1. Cu3CrS4 (No. 215): r2SCAN Cu root mean square displacement (1D RMSD) at 0 K 0.051 Å, Cr root mean square displacement (1D RMSD) at 0 K 0.041 Å, S root mean square displacement (1D RMSD) at 0 K 0.051 Å
2. C15 HfW2 (No. 227): PBEsol + SOC maximum phonon energy 34 meV
3. chalcopyrite InGaP2 (I-42d), at 300 K: r2SCAN phonon thermal conductivity 41 W/mK, κ_lat without phonon-isotope scattering 42 W/mK, lattice thermal conductivity at a crystallite size of 100 nm 11 W/mK, lattice thermal diffusivity (D_lat) 26 mm²/s, volumetric heat capacity at constant volume 1.61 MJ/(m³ K), anharmonic linewidth/frequency (heat-capacity-weighted, %) 0.28
4. Ho2HgO4 (No. 12), absolute temperature 600 K: r2SCAN Λ_median of heat-carrying phonons 23 nm, thermal-conductivity-weighted median phonon group velocity 2.1 km s⁻¹, median lifetime of heat-carrying phonons 8.9 ps